Calculated properties

Calculations on Sc2InGaO6 (space group R-3) (R-3 order with 33% unlike pairs) with DFT (LDA) (remark: doubtful: it includes the strain energy of another functional's geometry) yield an energy measured from that of the R3̄ ordering with an unlike-pair fraction of 67% of -11.15 meV atom⁻¹.
With DFT-HSE06, we obtain for BaAl2TiO6 (space group R3) (R3 order with 67% unlike pairs) an energy measured from that of the R3̄ ordering with an unlike-pair fraction of 67% of 0.648 meV atom⁻¹.
With SevenNet-l3i5 (machine-learned potential), we obtain for Ag2 Br6 Te1 (space group R3̄, no. 148) (R3 order with 67% unlike pairs) (remark: doubtful: it includes the strain energy of another functional's geometry) an energy measured from that of the R3̄ ordering with an unlike-pair fraction of 67% of 0.391 meV atom⁻¹.
With DFT-PBEsol, we obtain for Ba1 Ga2 Ge1 O6 (space group R3, no. 146) (R3 order with 67% unlike pairs) an energy measured from that of the R3̄ ordering with an unlike-pair fraction of 67% of 3.527 meV atom⁻¹.